crystal  system  method  remark  segregation energy from the sixth atomic layer to the second atomic layer (negative if favourable) [eV]  segregation energy from the sixth atomic layer to the fourth atomic layer (negative if favourable) [eV]
clean AlN(0001) (2×2) Al-adatom surface  neutral Sb atom on N's site, 1.00 nm² surface cell  r2SCAN+rVV10  this method missed its lab check; includes a rearrangement of the surface  -8.15  -1.12